DFT results

GAM gives the (001) surface of TiGe in Cmcm (5.5 Å film) a N(E) within ~0.2 eV of E_F of 0.616 states/eV per atom.
HSEsol gives WMoCrC3 in #156 a N(E) within ~0.2 eV of E_F of 0.157 states/eV per atom.
r2SCAN predicts that the (100) face of layered perovskite Sr2VO4 (9.4 Å film) has a N(E) within ~0.2 eV of E_F of 0.148 states/eV per atom, a spin polarisation in the vicinity of the Fermi level of 95.07 % and a max. atomic spin moment m_s of 1.109 Bohr magnetons.
HSE06 predicts that the (100) face of YAu2Al2 in #139 (6.1 Å film) has a N(E) within ~0.2 eV of E_F of 0.552 states/eV per atom.